Calculated properties

tetragonal AlCo4Ti5 (P4/mmm, tetragonal), ε_biax = -3% in the (110) plane
functional: DFT-PBEsol
spin polarisation near the Fermi level: 2.59 %
largest spin moment on one atom: 0.571 μB
mean in-plane stress, positive in tension: -7.383 GPa

cubic MnAu3NaTe4 (P-43m, cubic), at the lattice parameters of NaAu3TiTe4
functional: DFT-PBEsol
spin polarisation near the Fermi level: 61.44 %
largest spin moment on one atom: 3.379 μB

orthorhombic InZnEu (Imm2, orthorhombic)
functional: DFT-PBEsol
spin polarisation near the Fermi level: 73.65 %
largest spin moment on one atom: 6.812 μB

orthorhombic CrAgF5 (Immm, orthorhombic), ferromagnetic
functional: DFT-PBEsol
spin polarisation near the Fermi level: 83.69 %
largest spin moment on one atom: 2.039 μB

Mn6NiBi2 (P-62m), -3% biaxial strain in the (10-10) plane, other dimensions held
functional: rev-vdW-DF2
remark: doubtful
spin polarisation near the Fermi level: 23.99 %

cubic ReNaF6 (Fm-3m, cubic)
functional: DFT (LDA)
spin polarisation near the Fermi level: 100 %
largest spin moment on one atom: 1.483 μB

Pd2Co3Pt2Ni (I-4m2)
functional: DFT-PBEsol
spin polarisation near the Fermi level: -65.08 %
largest spin moment on one atom: 1.912 μB

cubic perovskite barium nickelate, at the lattice parameters of SrNiO3
functional: MN15-L
remark: doubtful
spin polarisation near the Fermi level: -75.05 %

cubic CuZrF6 (Fm-3m, cubic), at the lattice parameters of ZrAuF6
functional: DFT (LDA)
spin polarisation near the Fermi level: -100 %
largest spin moment on one atom: 0.746 μB

cubic Ni7Ta (Fm-3m, cubic), -1.5% [110] uniaxial strain
functional: DFT (r2SCAN)
remark: doubtful
spin polarisation near the Fermi level: -76.71 %
largest spin moment on one atom: 0.985 μB
energy relative to the unstrained cell: 2.252 meV/atom
uniaxial stress, positive in tension: -4.211 GPa

Cr3Si-type NiV3, at the lattice parameters of V3Ir
functional: DFT (r2SCAN)
remark: doubtful: the run may have ended in a false, metastable or unconverged electronic or spin state
spin polarisation near the Fermi level: 2.36 %
largest spin moment on one atom: 0.016 μB

orthorhombic Al4AgCoRu3 (Fmm2, orthorhombic)
functional: SOGGA11
spin polarisation near the Fermi level: -30.54 %
largest spin moment on one atom: 1.537 μB

tetragonal AlMn2W (P4/mmm, tetragonal)
functional: rSCAN
remark: doubtful
spin polarisation near the Fermi level: 30.05 %

tetragonal CoRu4V5 (P4/mmm, tetragonal), ε_biax = -0.75% in the (001) plane
functional: DFT-PBEsol
spin polarisation near the Fermi level: -4.86 %
largest spin moment on one atom: 0.963 μB
energy relative to the unstrained cell: 1.623 meV/atom
mean in-plane stress, positive in tension: -2.455 GPa

rhombohedral Cr2V3C2N3 (R3m, rhombohedral)
functional: DFT (r2SCAN)
spin polarisation near the Fermi level: 44.82 %
largest spin moment on one atom: 2.847 μB

tetragonal Pd5MnIn4 (P4/mmm, tetragonal), at the lattice parameters of Mg4MnPd5
functional: MS-B86bl
spin polarisation near the Fermi level: -11.11 %
largest spin moment on one atom: 3.969 μB